DFT results

## an O vacancy with added NH near the interface of amorphous HfO2 on amorphous InGaZn4O7, 0.6 Å into the amorphous InGaZn4O7 from interface 1
HSE results
remark: one site in one model; a metastable level; the glass itself may hold the carrier; this method missed its lab check
E(+1/0) − EV, with EV of amorphous InGaZn4O7: 0.92 eV